C13H15NO3 (space group Cc) | r2SCAN+rVV10 | NN C–H separation: 1.08 angstrom | NN C–O separation: 1.21 angstrom | NN C–N separation: 1.38 angstrom | C–C nearest-neighbor distance: 1.39 angstrom
K3ErSb2O6 (space group P-3m1) | DFT (r2SCAN) | NN Sb–O separation: 1.93 angstrom | NN Er–O separation: 2.23 angstrom | NN K–O separation: 2.84 angstrom
La3RhIn3Ge2 (space group P-62m) | DFT (r2SCAN) | NN Rh–In separation: 2.86 angstrom | NN In–Ge separation: 2.95 angstrom | NN La–Rh separation: 3.05 angstrom
Y4PdAl12 (space group Im-3m) | DFT (r2SCAN) | NN Pd–Al separation: 2.52 angstrom | Al–Al nearest-neighbor distance: 2.80 angstrom | NN Y–Al separation: 3.05 angstrom
Pd8CuAs2 (space group Cm) | DFT (r2SCAN) | NN Pd–As separation: 2.45 angstrom | NN Pd–Cu separation: 2.55 angstrom
ZrFe4Zn8 (space group I4/mmm) | DFT (r2SCAN) | NN Fe–Zn separation: 2.49 angstrom | NN Zr–Zn separation: 2.91 angstrom
PmCl2F (space group R3m) | r2SCAN+rVV10 | NN Pm–F separation: 2.32 angstrom | NN Pm–Cl separation: 2.92 angstrom
EuMgCd (space group P-62m) | DFT (r2SCAN) | NN Mg–Cd separation: 3.03 angstrom | NN Eu–Cd separation: 3.28 angstrom
Hf5Zr2N2 (space group C2/m) | DFT (r2SCAN) | NN Hf–N separation: 2.22 angstrom | NN Zr–N separation: 2.31 angstrom
ordered K0.5Na0.5Cl (space group R-3m) | r2SCAN+rVV10 | NN Na–Cl separation: 2.84 angstrom | NN K–Cl separation: 3.07 angstrom
Mg9In2Al (space group P4/mmm) | DFT (r2SCAN) | NN Mg–Al separation: 3.08 angstrom | Mg–Mg nearest-neighbor distance: 3.08 angstrom | NN Mg–In separation: 3.13 angstrom
Sr2AgGa3Sn4 (space group P-4m2) | DFT (r2SCAN) | NN Ga–Sn separation: 2.65 angstrom | NN Ag–Sn separation: 2.82 angstrom | NN Sr–Ag separation: 3.54 angstrom
SrMg2Ag2In (space group P-3m1) | DFT (r2SCAN) | NN Mg–Ag separation: 2.80 angstrom | NN Mg–In separation: 3.05 angstrom | NN Sr–Ag separation: 3.43 angstrom
Ti2Be17 (space group P63/mmc) | DFT (r2SCAN) | Be–Be nearest-neighbor distance: 2.10 angstrom | NN Ti–Be separation: 2.52 angstrom
C9H12OS5 (space group P-1) | r2SCAN+rVV10 | NN C–H separation: 1.09 angstrom | C–C nearest-neighbor distance: 1.35 angstrom | NN C–O separation: 1.42 angstrom | NN C–S separation: 1.65 angstrom
BaPtSn (space group C2/m) | DFT (r2SCAN) | NN Pt–Sn separation: 2.66 angstrom | NN Ba–Pt separation: 3.12 angstrom
ZrRhPdGa (space group I-4m2) | DFT (r2SCAN) | NN Rh–Ga separation: 2.79 angstrom | NN Zr–Pd separation: 2.79 angstrom | NN Zr–Rh separation: 2.79 angstrom
CsCuTeBr6 (space group C2) | r2SCAN+rVV10 | NN Cu–Br separation: 2.38 angstrom | NN Te–Br separation: 2.69 angstrom | NN Cs–Br separation: 3.55 angstrom
RbAgPbCl4 (space group P21/m) | r2SCAN+rVV10 | NN Ag–Cl separation: 2.42 angstrom | NN Pb–Cl separation: 2.83 angstrom | NN Rb–Cl separation: 3.18 angstrom
CsGaVF6 (space group P312) | r2SCAN+U | NN Ga–F separation: 1.90 angstrom | NN V–F separation: 2.09 angstrom | NN Cs–F separation: 2.98 angstrom
MgMn2Sb4O12 (space group P1) | r2SCAN+U | NN Sb–O separation: 1.91 angstrom | NN Mg–O separation: 2.06 angstrom | NN Mn–O separation: 2.06 angstrom
TaNb6Ru5 (space group Cmmm) | DFT (r2SCAN) | NN Nb–Ru separation: 2.73 angstrom | NN Ta–Nb separation: 2.74 angstrom
Ti2Nb2Ni2C (space group I-4m2) | DFT (r2SCAN) | NN Ti–C separation: 2.12 angstrom | NN Nb–C separation: 2.14 angstrom | NN Ti–Ni separation: 2.46 angstrom
TiCr (space group P21/m) | DFT (r2SCAN) | Cr–Cr nearest-neighbor distance: 2.48 angstrom | NN Ti–Cr separation: 2.56 angstrom
CeCo5P3 (space group Pnma) | DFT (r2SCAN) | NN Co–P separation: 2.12 angstrom | NN Ce–P separation: 2.84 angstrom
Fr3YbF6 (space group R-3m) | DFT (r2SCAN) | NN Yb–F separation: 2.14 angstrom | NN Fr–F separation: 2.99 angstrom
NiMnTi2O6 (space group R3) | r2SCAN+U | NN Ti–O separation: 1.88 angstrom | NN Ni–O separation: 2.07 angstrom | NN Mn–O separation: 2.09 angstrom
KErSnBr6 (space group P312) | r2SCAN+rVV10 | NN Er–Br separation: 2.77 angstrom | NN Sn–Br separation: 2.96 angstrom | NN K–Br separation: 3.23 angstrom
C14H17NO2S3 (space group P-1) | r2SCAN+rVV10 | NN C–H separation: 1.08 angstrom | C–C nearest-neighbor distance: 1.39 angstrom | NN C–N separation: 1.39 angstrom | NN O–S separation: 1.43 angstrom | NN C–S separation: 1.65 angstrom
VMoRhPt (space group Pmmm) | DFT (r2SCAN) | NN Rh–Pt separation: 2.70 angstrom | NN V–Mo separation: 2.70 angstrom
MnFeZn4 (space group P4/mmm) | DFT (r2SCAN) | NN Fe–Zn separation: 2.63 angstrom | Mn–Mn nearest-neighbor distance: 2.68 angstrom | Zn–Zn nearest-neighbor distance: 2.68 angstrom
CaLaGaAl (space group F-43m) | DFT (r2SCAN) | NN Ca–Al separation: 3.24 angstrom | NN Ca–Ga separation: 3.24 angstrom | NN La–Ga separation: 3.24 angstrom